Calculated properties

When tetragonal Zr3Ag3Sn2 (space group P4mm) is calculated with DFT-PBE, the average DOS within approximately ±0.4 eV of the Fermi level is 0.450 states/eV per atom.
When orthorhombic CoWMo2Si8 (space group Immm) is calculated with MACE-MPA-0 (machine-learned potential), the compression modulus is 226 GPa.